{"compound": "tetragonal FeRh₇ intermetallic", "space_group": "I4/mmm", "method": "PBEsol", "formation energy [eV per atom]": 0.0}
{"compound": "tetragonal Nb₅MoSn₂ intermetallic", "space_group": "P-4m2", "method": "SOGGA11", "formation energy [eV per atom]": -0.2}
{"compound": "orthorhombic scandium bismuth oxide (ScBiO₄)", "space_group": "Cmmm", "system": "+1% biaxial strain in the (010) plane, other dimensions held", "method": "LDA", "energy relative to the unstrained cell [meV/atom]": 3.843, "mean in-plane stress, positive in tension [GPa]": 4.789}
{"compound": "tetragonal TiNi₂Pt intermetallic", "space_group": "P4/mmm", "method": "N12", "remark": "doubtful: the average over energy may be far from the value at the Fermi level itself, and can even change the other way", "density of states within about 0.2 eV of the Fermi level [states/eV per atom]": 0.480}
{"compound": "tetragonal yttrium cobalt nickel silicide (Y₂CoNi₄Si₃)", "space_group": "P-4m2", "system": "-2% uniaxial strain along [100]", "method": "SOGGA", "magnetic moment [μB per atom]": 0.2}
{"compound": "cubic HfAuCu₄ intermetallic", "space_group": "F-43m", "method": "SG4", "computed band gap [eV]": 0.0}
{"compound": "KHI2", "space_group": "R-3m", "method": "r2SCAN", "elastic constant C44 [GPa]": 0.55}
{"compound": "cubic monocalcium silicate perovskite", "system": "-3% uniaxial strain along [001]", "method": "PBEsol+D3", "computed band gap [eV]": 4.0}
{"compound": "GaAl2P3", "space_group": "Cc", "system": "+2% uniaxial strain along [100], other dimensions held", "method": "HSE06", "electron effective mass [electron masses]": 0.33}
{"compound": "rhombohedral ordered InAs₀.₂Sb₀.₈", "space_group": "R-3m", "method": "PBEsol", "density of states within about 0.2 eV of the Fermi level [states/eV per atom]": 0.618}
{"compound": "tetragonal cobalt silicide (Co₄Si₅)", "space_group": "I4/mmm", "system": "on the lattice of Co4Ni5", "method": "SOGGA", "density of states within about 0.2 eV of the Fermi level [states/eV per atom]": 0.392}
{"compound": "TeS2", "space_group": "P63/mmc", "method": "r2SCAN+D3(BJ)", "density [g/cm³]": 4.326, "mean distance to the nearest neighbour [Å]": 2.715, "lattice constant a [Å]": 3.674, "lattice constant c [Å]": 12.59, "shortest distance from Te to another atom [Å]": 2.715}